DFT results

CsBe₄P₃ (P4/mmm); r²SCAN; hole eff. mass (directional harmonic avg.) 0.330 m0
Ca₂LaInN (P4/mmm); HISS; calculated energy band gap 0.00 eV
Cd₂PAt (I4̄2d); GGA-PBEsol; formation energy per atom -0.26 eV per atom
La₃NiAg₂ (P4/mmm); MACE-MPA-0 (machine-learned potential) (remark: without LO-TO splitting); highest-frequency Γ mode without LO–TO splitting 94 cm⁻¹
SrPd₂Sn₂ (I4/mmm); GGA-PBEsol; lowest zone-center optical phonon frequency (negative if imaginary) -29.29 cm⁻¹
YCuOSe (P4/nmm), at 7.5 GPa; HSE; mean atomic volume 15.3 Å³/atom
Li₂MgZnH₆ (R3), at 6 GPa; GW (G0W0 from PBE); calculated energy band gap 4.39 eV
CdZnSi2Sb4 (I-4); SevenNet-l3i5 (machine-learned potential); B0 40 GPa